DFT results

## La$_2$Au$_3$ZnGa$_4$ [P$\bar{4}$m2]
r²SCAN results
plasma frequency: 4.89 eV
rms electron group velocity at E$_F$: 6.81 ×10⁵ m/s
interconnect figure of merit ρλ: 14.5 ×10⁻¹⁶ Ω m²
ħω_p,min: 3.99 eV
maximum plasma energy ħω_p: 5.29 eV
product of resistivity and electron mean free path along the most favourable axis: 12.5 ×10⁻¹⁶ Ω m²

## YPt$_2$Al$_2$ [P4/nmm]
r²SCAN results
plasma frequency: 4.05 eV
rms electron group velocity at E$_F$: 4.29 ×10⁵ m/s
interconnect figure of merit ρλ: 14.7 ×10⁻¹⁶ Ω m²
ħω_p,min: 2.60 eV
maximum plasma energy ħω_p: 4.61 eV
product of resistivity and electron mean free path along the most favourable axis: 11.4 ×10⁻¹⁶ Ω m²

## V$_{12}$Ge$_3$Si [Pmmm]
r²SCAN results
plasma frequency: 2.99 eV
rms electron group velocity at E$_F$: 1.95 ×10⁵ m/s
interconnect figure of merit ρλ: 11.7 ×10⁻¹⁶ Ω m²
ħω_p,min: 2.95 eV
maximum plasma energy ħω_p: 3.02 eV
product of resistivity and electron mean free path along the most favourable axis: 11.6 ×10⁻¹⁶ Ω m²

## La$_4$GeSbSe$_2$ [P2/m]
r2SCAN+rVV10 results
plasma frequency: 3.19 eV
rms electron group velocity at E$_F$: 6.52 ×10⁵ m/s
interconnect figure of merit ρλ: 31.7 ×10⁻¹⁶ Ω m²
ħω_p,min: 3.11 eV
maximum plasma energy ħω_p: 3.26 eV
product of resistivity and electron mean free path along the most favourable axis: 30.6 ×10⁻¹⁶ Ω m²

## RhGe$_2$ [I4/mcm]
r²SCAN results
plasma frequency: 5.44 eV
rms electron group velocity at E$_F$: 7.22 ×10⁵ m/s
interconnect figure of merit ρλ: 12.9 ×10⁻¹⁶ Ω m²
ħω_p,min: 4.92 eV
maximum plasma energy ħω_p: 5.69 eV
product of resistivity and electron mean free path along the most favourable axis: 11.9 ×10⁻¹⁶ Ω m²

## Ca$_3$Pd$_6$Sn$_5$ [Pmmn]
r²SCAN results
plasma frequency: 3.46 eV
rms electron group velocity at E$_F$: 4.71 ×10⁵ m/s
interconnect figure of merit ρλ: 21.2 ×10⁻¹⁶ Ω m²
ħω_p,min: 2.63 eV
maximum plasma energy ħω_p: 4.59 eV
product of resistivity and electron mean free path along the most favourable axis: 13.2 ×10⁻¹⁶ Ω m²

## BaMg$_6$In$_2$ [P4/mmm]
r²SCAN results
plasma frequency: 4.96 eV
rms electron group velocity at E$_F$: 8.29 ×10⁵ m/s
interconnect figure of merit ρλ: 17.3 ×10⁻¹⁶ Ω m²
ħω_p,min: 4.78 eV
maximum plasma energy ħω_p: 5.31 eV
product of resistivity and electron mean free path along the most favourable axis: 15.9 ×10⁻¹⁶ Ω m²

## MnGaCr$_4$S$_8$ [F$\bar{4}$3m]
r²SCAN results
plasma frequency: 2.14 eV
rms electron group velocity at E$_F$: 3.06 ×10⁵ m/s
interconnect figure of merit ρλ: 34.4 ×10⁻¹⁶ Ω m²
degree of transport spin polarisation: 38 %

## Mg$_9$Ni$_4$In$_{11}$ [Cmmm]
r²SCAN results
plasma frequency: 4.40 eV
rms electron group velocity at E$_F$: 6.35 ×10⁵ m/s
interconnect figure of merit ρλ: 17.6 ×10⁻¹⁶ Ω m²
ħω_p,min: 3.97 eV
maximum plasma energy ħω_p: 4.98 eV
product of resistivity and electron mean free path along the most favourable axis: 14.8 ×10⁻¹⁶ Ω m²

## Ag$_3$Zn$_3$Ga$_2$ [C2/m]
r²SCAN results
plasma frequency: 6.16 eV
rms electron group velocity at E$_F$: 10.5 ×10⁵ m/s
interconnect figure of merit ρλ: 14.3 ×10⁻¹⁶ Ω m²
ħω_p,min: 5.59 eV
maximum plasma energy ħω_p: 6.44 eV
product of resistivity and electron mean free path along the most favourable axis: 13.4 ×10⁻¹⁶ Ω m²

## PtAgZn$_2$ [P4/mmm]
r²SCAN results
plasma frequency: 7.37 eV
rms electron group velocity at E$_F$: 12.5 ×10⁵ m/s
interconnect figure of merit ρλ: 11.9 ×10⁻¹⁶ Ω m²
ħω_p,min: 6.65 eV
maximum plasma energy ħω_p: 8.63 eV
product of resistivity and electron mean free path along the most favourable axis: 9.29 ×10⁻¹⁶ Ω m²

## RhPdZnSn [F$\bar{4}$3m]
r²SCAN results
plasma frequency: 6.64 eV
rms electron group velocity at E$_F$: 7.21 ×10⁵ m/s
interconnect figure of merit ρλ: 8.50 ×10⁻¹⁶ Ω m²

## BiP$_2$O$_6$ [Cmcm]
r²SCAN results
plasma frequency: 1.78 eV
rms electron group velocity at E$_F$: 5.94 ×10⁵ m/s
interconnect figure of merit ρλ: 107 ×10⁻¹⁶ Ω m²
ħω_p,min: 0.10 eV
maximum plasma energy ħω_p: 3.08 eV
product of resistivity and electron mean free path along the most favourable axis: 36.3 ×10⁻¹⁶ Ω m²

## Ba$_2$IrO$_4$ [I4$_1$/acd]
r²SCAN results
plasma frequency: 2.18 eV
rms electron group velocity at E$_F$: 2.94 ×10⁵ m/s
interconnect figure of merit ρλ: 33.2 ×10⁻¹⁶ Ω m²
ħω_p,min: 0.26 eV
maximum plasma energy ħω_p: 2.67 eV
product of resistivity and electron mean free path along the most favourable axis: 22.3 ×10⁻¹⁶ Ω m²

## LaCrAsO [P4/nmm]
r²SCAN results
plasma frequency: 2.40 eV
rms electron group velocity at E$_F$: 2.78 ×10⁵ m/s
interconnect figure of merit ρλ: 25.8 ×10⁻¹⁶ Ω m²
ħω_p,min: 0.35 eV
maximum plasma energy ħω_p: 2.93 eV
product of resistivity and electron mean free path along the most favourable axis: 17.4 ×10⁻¹⁶ Ω m²

## YRhSb$_2$ [P4/nmm]
r²SCAN results
plasma frequency: 4.27 eV
rms electron group velocity at E$_F$: 5.66 ×10⁵ m/s
interconnect figure of merit ρλ: 16.8 ×10⁻¹⁶ Ω m²
ħω_p,min: 2.95 eV
maximum plasma energy ħω_p: 4.80 eV
product of resistivity and electron mean free path along the most favourable axis: 13.6 ×10⁻¹⁶ Ω m²

## CuRh2Se4 [Fd-3m]
r²SCAN results
plasma frequency: 1.86 eV
rms electron group velocity at E$_F$: 1.79 ×10⁵ m/s
interconnect figure of merit ρλ: 28.0 ×10⁻¹⁶ Ω m²

## Pd5GaAs [P4/mmm]
r²SCAN results
plasma frequency: 3.08 eV
rms electron group velocity at E$_F$: 6.81 ×10⁵ m/s
interconnect figure of merit ρλ: 37.5 ×10⁻¹⁶ Ω m²
ħω_p,min: 2.95 eV
maximum plasma energy ħω_p: 3.32 eV
product of resistivity and electron mean free path along the most favourable axis: 31.5 ×10⁻¹⁶ Ω m²

## CaY$_3$Cu$_4$ [R$\bar{3}$m]
r²SCAN results
plasma frequency: 4.74 eV
rms electron group velocity at E$_F$: 5.50 ×10⁵ m/s
interconnect figure of merit ρλ: 12.5 ×10⁻¹⁶ Ω m²
ħω_p,min: 4.49 eV
maximum plasma energy ħω_p: 4.86 eV
product of resistivity and electron mean free path along the most favourable axis: 11.9 ×10⁻¹⁶ Ω m²

## Mo$_2$Ni$_6$Ir [Fmmm]
r²SCAN results
plasma frequency: 4.72 eV
rms electron group velocity at E$_F$: 3.23 ×10⁵ m/s
interconnect figure of merit ρλ: 8.05 ×10⁻¹⁶ Ω m²
ħω_p,min: 4.27 eV
maximum plasma energy ħω_p: 4.97 eV
product of resistivity and electron mean free path along the most favourable axis: 7.13 ×10⁻¹⁶ Ω m²

## Au$_6$ZnAl$_2$ [Fmmm]
r²SCAN results
plasma frequency: 8.03 eV
rms electron group velocity at E$_F$: 12.8 ×10⁵ m/s
interconnect figure of merit ρλ: 9.98 ×10⁻¹⁶ Ω m²
ħω_p,min: 8.01 eV
maximum plasma energy ħω_p: 8.08 eV
product of resistivity and electron mean free path along the most favourable axis: 9.81 ×10⁻¹⁶ Ω m²

## Eu$_3$Ga$_5$ [Cmcm]
r²SCAN results
plasma frequency: 1.76 eV
rms electron group velocity at E$_F$: 2.30 ×10⁵ m/s
interconnect figure of merit ρλ: 39.3 ×10⁻¹⁶ Ω m²
ħω_p,min: 1.15 eV
maximum plasma energy ħω_p: 2.40 eV
product of resistivity and electron mean free path along the most favourable axis: 21.7 ×10⁻¹⁶ Ω m²

## MnRh$_4$Al$_5$ [P4/mmm]
r²SCAN results
plasma frequency: 3.91 eV
rms electron group velocity at E$_F$: 5.57 ×10⁵ m/s
interconnect figure of merit ρλ: 20.5 ×10⁻¹⁶ Ω m²
ħω_p,min: 3.67 eV
maximum plasma energy ħω_p: 4.02 eV
product of resistivity and electron mean free path along the most favourable axis: 18.8 ×10⁻¹⁶ Ω m²

## Mg$_2$Pd$_2$Bi [P4/mbm]
r²SCAN results
plasma frequency: 5.91 eV
rms electron group velocity at E$_F$: 8.99 ×10⁵ m/s
interconnect figure of merit ρλ: 13.6 ×10⁻¹⁶ Ω m²
ħω_p,min: 5.11 eV
maximum plasma energy ħω_p: 7.24 eV
product of resistivity and electron mean free path along the most favourable axis: 10.1 ×10⁻¹⁶ Ω m²

## NiGe$_{14}$Si$_{17}$ [Pm]
r²SCAN results
plasma frequency: 1.33 eV
rms electron group velocity at E$_F$: 4.64 ×10⁵ m/s
interconnect figure of merit ρλ: 150 ×10⁻¹⁶ Ω m²
ħω_p,min: 0.10 eV
maximum plasma energy ħω_p: 2.15 eV
product of resistivity and electron mean free path along the most favourable axis: 57.8 ×10⁻¹⁶ Ω m²

## NpZn$_3$P$_3$ [P6$_3$/mmc]
r²SCAN results
plasma frequency: 1.44 eV
rms electron group velocity at E$_F$: 4.79 ×10⁵ m/s
interconnect figure of merit ρλ: 118 ×10⁻¹⁶ Ω m²
ħω_p,min: 0.48 eV
maximum plasma energy ħω_p: 1.73 eV
product of resistivity and electron mean free path along the most favourable axis: 82.3 ×10⁻¹⁶ Ω m²

## CrFe$_3$B$_2$ [Fmm2]
r²SCAN results
plasma frequency: 3.10 eV
rms electron group velocity at E$_F$: 2.48 ×10⁵ m/s
interconnect figure of merit ρλ: 14.0 ×10⁻¹⁶ Ω m²
ħω_p,min: 2.67 eV
maximum plasma energy ħω_p: 3.49 eV
product of resistivity and electron mean free path along the most favourable axis: 11.6 ×10⁻¹⁶ Ω m²

## AuRhSe4 [C2/m]
r²SCAN results
plasma frequency: 1.03 eV
rms electron group velocity at E$_F$: 3.13 ×10⁵ m/s
interconnect figure of merit ρλ: 163 ×10⁻¹⁶ Ω m²
ħω_p,min: 0.60 eV
maximum plasma energy ħω_p: 1.25 eV
product of resistivity and electron mean free path along the most favourable axis: 114 ×10⁻¹⁶ Ω m²

## HfRuRh$_2$B [P4/mmm]
r²SCAN results
plasma frequency: 3.52 eV
rms electron group velocity at E$_F$: 3.22 ×10⁵ m/s
interconnect figure of merit ρλ: 13.7 ×10⁻¹⁶ Ω m²
ħω_p,min: 3.08 eV
maximum plasma energy ħω_p: 4.27 eV
product of resistivity and electron mean free path along the most favourable axis: 9.54 ×10⁻¹⁶ Ω m²

## LiLa2ThS5 [Cmc21]
r²SCAN results
plasma frequency: 1.77 eV
rms electron group velocity at E$_F$: 3.72 ×10⁵ m/s
interconnect figure of merit ρλ: 65.2 ×10⁻¹⁶ Ω m²
ħω_p,min: 0.28 eV
maximum plasma energy ħω_p: 2.71 eV
product of resistivity and electron mean free path along the most favourable axis: 30.5 ×10⁻¹⁶ Ω m²

## Ca2Pd4Sn3Ge [P-4m2]
r²SCAN results
plasma frequency: 5.20 eV
rms electron group velocity at E$_F$: 7.13 ×10⁵ m/s
interconnect figure of merit ρλ: 13.3 ×10⁻¹⁶ Ω m²
ħω_p,min: 3.49 eV
maximum plasma energy ħω_p: 5.87 eV
product of resistivity and electron mean free path along the most favourable axis: 10.2 ×10⁻¹⁶ Ω m²

## Au$_4$InGaBi$_2$ [P2/m]
r²SCAN results
plasma frequency: 7.62 eV
rms electron group velocity at E$_F$: 11.0 ×10⁵ m/s
interconnect figure of merit ρλ: 9.82 ×10⁻¹⁶ Ω m²
ħω_p,min: 7.09 eV
maximum plasma energy ħω_p: 8.28 eV
product of resistivity and electron mean free path along the most favourable axis: 8.26 ×10⁻¹⁶ Ω m²